Q: What does WC give for a 2D sheet of Sn2CO2 (+3% biaxial strain in its plane)?
A: The valence band maximum below the vacuum level is 7.07 eV.

Task: estimate the rev-vdW-DF2 result for a 2D sheet of tungsten diselenide (on the lattice of WS2).
Answer: valence band maximum below the vacuum level 5.07 eV

Task: estimate the DFT-LDA result for a 2D sheet of GeSnS2Se2 (+2.4% uniaxial strain along a shortest lattice vector, other dimensions held).
Answer: valence band maximum below the vacuum level 6.35 eV

Task: estimate the MS2 result for a 2D sheet of ZrSSe.
Answer: valence band maximum below the vacuum level 6.21 eV

Q: What does PW91 give for a 2D sheet of germanium phosphide?
A: The valence band maximum below the vacuum level is 5.60 eV.

Task: estimate the HSE06@PBE result for a 2D sheet of ZrHfS2Se2 (+3% biaxial strain in its plane) (remark: doubtful).
Answer: valence band maximum below the vacuum level 6.59 eV

Task: estimate the r²SCAN result for a 2D sheet of SnHfS4.
Answer: valence band maximum below the vacuum level 6.86 eV

Q: What does r²SCAN give for a 2D sheet of aluminum monosulfide (on the lattice of GaS)?
A: The valence band maximum below the vacuum level is 6.28 eV.

Task: estimate the LAK result for a 2D sheet of BiSbSe3 (remark: doubtful).
Answer: valence band maximum below the vacuum level 5.87 eV

Q: What does GGA-PBEsol give for a sheet of SbInSe2Te (+1% biaxial strain in its plane) (remark: doubtful)?
A: The valence band maximum below the vacuum level is 5.24 eV.

Task: estimate the GGA-PBEsol result for a 2D sheet of MoWO6 (+2.4% biaxial strain in its plane) (remark: doubtful).
Answer: valence band maximum below the vacuum level 8.34 eV

Task: estimate the GGA-PBEsol result for a 2D sheet of MoSeTe (+0.75% biaxial strain in its plane) (remark: doubtful).
Answer: valence band maximum below the vacuum level 4.96 eV

Task: estimate the GGA-PBE result for a 2D sheet of WSeTe (+4.5% biaxial strain in its plane) (remark: doubtful).
Answer: valence band maximum below the vacuum level 4.57 eV

Q: What does GGA-PBE give for a 2D sheet of GeBiSbS4 (+1% biaxial strain in its plane) (remark: doubtful)?
A: The valence band maximum below the vacuum level is 5.79 eV.

Task: estimate the HSE06@PBE result for a 2D sheet of tin monosulfide.
Answer: valence band maximum below the vacuum level 4.61 eV

Q: What does r²SCAN give for a sheet of NiO8Cl2 (+1% biaxial strain in its plane)?
A: The valence band maximum below the vacuum level is 8.69 eV.